Calculated properties

TM run on tetragonal As2CdCs2Sr [P-4m2], Rb_{Cs} defect, sublattice concentration 1/8 finished: calculated widest gap near the Fermi level = 0.790 eV, calculated gap between filled and empty levels = 0.790 eV
r2SCAN+D3(BJ)-ATM run on tetragonal Al2AsGaSb2 (100) [I-4m2], t_film = 8.5 Å finished: electron affinity = 4.03 eV
HSE06+D3(BJ) run on Pt5SSe4Te5 [P3m1], Br substituting for Se (site 4 of 4), 1 in 12 finished: substitution energy = 0.63 eV
SCAN+rVV10 run on KTaN2 [I-42d], (110) surface, 8.2 Å film finished: electron affinity = 2.51 eV
r²SCAN run on orthorhombic Bi2CsF7 (100) [Cmmm], t_film = 7.3 Å finished: electron affinity = 2.54 eV
r²SCAN run on triclinic LiO8 [P-1] finished: density of states within about 0.4 eV of the Fermi level = 0.300 states/eV per atom
HSEsol run on hexagonal Al2NiPtTi2 [P-6m2] finished: density of states within about 0.4 eV of the Fermi level = 0.560 states/eV per atom
PET-MAD-S 1.6 (machine-learned potential) run on monoclinic AsInRb [C2/m], Ge_{In} defect, sublattice concentration 1/12 finished: substitution energy = 0.95 eV
HSE06 run on monoclinic Cl4Cs2O2U [C2/m] finished: calculated widest gap near the Fermi level = 4.283 eV, calculated gap between filled and empty levels = 4.283 eV
PBEsol run on monoclinic KO6ScTi2 (001) [C2/c], t_film = 5.9 Å finished: surface energy = 0.46 J/m²
r²SCAN run on BaSiSe3 [C2/m], Al substituting for Si, 1 in 8 finished: substitution energy = 0.00 eV
r2SCAN+D3(BJ)-ATM+SOC run on tetragonal Mg3Sr4 [I4/mmm] finished: calculated band gap = 0.00 eV